Task: estimate the rev-vdW-DF2 result for NbInSe2Te2 (P-6m2).
Answer: formation enthalpy -0.27 eV per atom

Task: estimate the PBE+D3 result for tetragonal cesium sodium fluoride CsNaF<sub>2</sub> (No. 123).
Answer: formation enthalpy -2.72 eV per atom